* O vacancy with 2 N in place of 2 O beside it near the interface of amorphous Al2O3 on β-Ga2O3(-201), 1.1 Å inside β-phase Ga2O3 from interface #1: r2SCAN (remark: one site in one model; the defect moves or rebonds away from this site; includes a wider rearrangement of the stack; not checked against measurements) passivation reaction energy (negative if exothermic) exchanging atoms with N2 molecules and O2 molecules (Fermi level at mid-gap of β-Ga2O3) 8.87 eV